HSE06 gives O on N's site in a stack of monoclinic HfO2(010) between TiN(001) electrodes with 3.7 more O per nm² (topmost electrode plane facing the oxide at interface 1, 5 Ti ligands, Ns = 9.4×10¹³ cm⁻²) (remark: one site in one model) a Bader charge of the O atom of -1.42 e.
r2SCAN ΔSCF on r2SCAN+rVV10 geometries predicts that an Al atom (bonded to 3 C, and to O of the surface) of intact adsorbed AlMe3 on (OH + H)/Si(100)-(2×1) (one pair per dimer, all OH on one side of the row) (surface coverage 0.85 nm⁻²) (remark: its lab check passed, but had no case like this; its calibration, in a metal, may not carry over; at best metastable, as a reacted form is lower) has a core-level Al 2p3/2 binding energy (from the vacuum level of the adsorbate-free surface, calibrated to one measured line) of 76.79 eV.
binary-encounter-Bethe (BEB) theory on Hartree-Fock orbitals with an ωB97M-V threshold gives gaseous WCl4(NH2) (name: amidotetrachlorotungsten) (remark: not checked against measurements; Hartree-Fock's electronic state may differ from DFT's) a total electron-impact ionization cross section at 10 eV of 0.100 Å², a total electron-impact ionization cross section at 12 eV of 0.266 Å², a total electron-impact ionization cross section at 15 eV of 1.91 Å², a total electron-impact ionization cross section at 20 eV of 6.26 Å², a total electron-impact ionization cross section at 30 eV of 12.3 Å² and a total electron-impact ionization cross section at 50 eV of 17.2 Å².
r2SCAN+rVV10//rev-vdW-DF2 gives the reaction Rh(Cp)* + O* → Rh(cyclo[CCHCHCHCH])* + OH* on Rh(111) (remark: this method puts whole depositions too far uphill; the slab's lower magnetic state isn't used) a reaction energy (each species adsorbed separately) of 0.05 eV.